DFT-PBEsol gives monoclinic ordered CsBeBr0.5Cl2.5 [Cm, no. 8] a transverse speed of sound in a polycrystal of 1.300 km/s and an elastic Debye temperature of 141.1 K.

DFT-PBEsol predicts that AuBS2 [P21] has a transverse speed of sound in a polycrystal of 2.365 km/s and an elastic Debye temperature of 302.2 K.

DFT-PBEsol gives orthorhombic LaLu3Te4F4 [Imm2, no. 44] a transverse speed of sound in a polycrystal of 2.288 km/s and an elastic Debye temperature of 276.8 K.

MACE-MPA-0 (machine-learned potential) gives triclinic ordered Ag2HgSiTe2.5Se1.5 [P1, no. 1] a transverse speed of sound in a polycrystal of 1.364 km/s and an elastic Debye temperature of 146.4 K.